Co3InN (Pm-3m) was studied in rMS-RPBEl, where its density of states within about 0.2 eV of the Fermi energy equals 0.391 states/eV per atom, its spin polarisation near the Fermi level equals -56.33 % and its largest single-site spin moment (m_max) equals 1.082 μ_B.
Ag2Sc2SSe3 (C2) was studied in DFT-PBEsol, where its cell volume per atom equals 25.7 Å³/atom.